Calculated properties

[PBEsol] GeSi3(110) [I-42d, #122], 15.5-Å-thick slab passivated with hydrogen: calculated band gap = 0.75 eV
[PBEsol] Cd3Zn5Te8 [P1, #1]: mean distance from Cd to its 4 nearest neighbours = 2.802 Å
[PBEsol] H2NiSeO5 [C2/c, #15], neutral missing O atom (VO) (next to 2 H), 36-atom supercell: calculated widest gap near the Fermi level = 0.596 eV, calculated gap between filled and empty levels = 0.596 eV
[HSE06] MgCs2Br4 [I4/mmm, #139]: calculated band gap = 4.89 eV